{"formula": "pristine Ru(0001)", "case": "reaction TaCl5 → TaCl4* + Cl*, lateral cell area: 1.01 nm²", "xc": "r2SCAN+rVV10", "remark": "this method missed its lab check on barriers", "energy barrier with respect to the adsorbed state [eV]": 0.14, "ETS relative to the separated reactants [eV]": -3.95}
{"formula": "amorphous Si2N2O surface with 1.7 NH2/nm², 3.4 OH/nm² and 3.4 NH/nm²", "case": "etch step (*NH)2(*O)SiF + HF(g) + NH3(g) → (*NH)(*O)SiF2 + *NH2 + NH3(g) (HF breaking the Si-N back bond, with NH3 as the proton's relay), Si site with initial bond lengths Si–F 1.59 Å, Si–O 1.64 Å, Si–N 1.69 and 1.71 Å, 1.71 Å bond cleaved, 1.18 nm² cell", "xc": "r2SCAN+rVV10", "remark": "this method missed its lab check on barriers; its edge-sharing tetrahedra may be unusually reactive; one patch of a glass that a learned potential made; one site of one small amorphous model; the surface is metastable, as it has a lower form", "reaction barrier measured from the adsorbed initial state [eV]": 0.36, "TS energy relative to isolated reactants [eV]": -0.95, "E(TS) − E(adsorbed products) [eV]": 0.82, "maximum energy increase from any state to any later state along the reaction path, counting desorption [eV]": 0.40}